DFT results

hybrid DFT (HSE06) run on TaV2Si6 in C222, neutral Ta vacancy, 36-atom cell finished: electronic density of states near the Fermi level (within about 0.4 eV) = 0.286 states/eV per atom
DFT (r2SCAN) run on YAg5 in F-43m, neutral Y vacancy, 24-atom cell finished: electronic density of states near the Fermi level (within about 0.4 eV) = 0.453 states/eV per atom
r²SCAN+SOC run on Ti5Ru8Al3 in P2/m finished: electronic density of states near the Fermi level (within about 0.4 eV) = 0.417 states/eV per atom
r²SCAN+D3(BJ)-ATM run on Y8As4PSe3 in R-3m, As_i^{0}, 32 atoms per supercell finished: electronic density of states near the Fermi level (within about 0.4 eV) = 0.253 states/eV per atom